## plutonium (Pu) (Fddd), (010) facet, 9.7 Å thick
r2SCAN+SOC results
remark: doubtful: it includes the strain energy of another functional's geometry
surface energy γ: 1.92 J m-2

## NiAlGe(110) slab (F-43m), 5.9 Å thick
SG4 results
remark: doubtful: it includes the strain energy of another functional's geometry
surface energy γ: 1.61 J m-2

## W3GaAl3Ge2 (C2), neutral missing Al atom (next to 3 Ga, 2 Ge and 5 W), periodic cell with 27 atoms
r2SCAN results
mean radial shift ⟨Δr⟩ of the defect's first neighbours (negative if inward): -0.043 angstrom
maximum displacement of a host atom from its unrelaxed position: 0.182 angstrom

## VMo4Si3(101) slab (I4/mcm), 8.6 Å thick
HSE06 results
workfunction: 4.27 eV

## FeIrB, thin (100)-oriented layer, ~8 Å thick, indexed on the ordered crystal's axes, outermost Fe replaced by Mn
HSE06 results
density of states N(E) averaged over approximately E_F ± 0.2 eV: 0.286 states/eV per atom
spin polarization near the Fermi level: 1.72 %
maximum local spin moment: 4.145 μ_B

## SrNiAl2 (Cmcm), substitutional Sn impurity at the Al site, 1 in every 16 substituted
rev-vdW-DF2 results
remark: doubtful: it includes the strain energy of another functional's geometry
substitution energy: 0.15 eV

## MoCu(110) slab (P4/mmm), 3.6 Å thick
r2SCAN+rVV10 results
remark: doubtful: it includes the strain energy of another functional's geometry
surface energy γ: 2.32 J m-2

## TiAu12Ag3 (P4/mmm), neutral Ag vacancy (site 1 of 2), 32-atom cell
r2SCAN results
density of states N(E) averaged over approximately E_F ± 0.4 eV: 0.451 states/eV per atom
spin polarization near the Fermi level: 18.80 %
M_tot per cell: 2.779 μ_B
maximum local spin moment: 1.044 μ_B